1. tetragonal Cs₂SnPbCl₆ (space group P4/mmm): MACE-MPA-0 (machine-learned potential) elastic constant C44 6.91 GPa, Poisson's ratio (Hill average) 0.296, longitudinal speed of sound in a polycrystal 3.181 km/s, transverse speed of sound in a polycrystal 1.713 km/s, elastic Debye temperature 171.0 K
2. LaCrO2S (space group P4/mmm): PET-OMat-S (machine-learned potential) (remark: not the ground state) elastic constant C44 35.26 GPa, Poisson's ratio (Hill average) 0.275, longitudinal speed of sound in a polycrystal 6.274 km/s, transverse speed of sound in a polycrystal 3.495 km/s, elastic Debye temperature 468.4 K